Computed values

Q: What does BEEF-vdW against the same mixture give for LaPt₂Si in Cmcm (compare: mixture)?
A: The BEEF-vdW energy relative to the mixture of competing phases is -32 meV atom⁻¹.